Within rev-vdW-DF2, ordered W0.25Mo0.75Te2 (Imm2) (-3.6% (001) biaxial strain, out-of-plane dimension fixed) is found to have a mean distance to the closest neighbouring atom of 2.707 Å, a smallest first-neighbour distance of tungsten of 2.712 Å and a first-shell W bond distance (max.) of 2.728 Å.

Sr2AsNbTe6 (P-3m1) (with the lattice vectors of Sr2SbNbTe6) was studied in DFT (PBEsol), where its mean distance to the closest neighbouring atom equals 2.974 Å and its average distance from the As site to its 6 nearest neighbors equals 2.858 Å.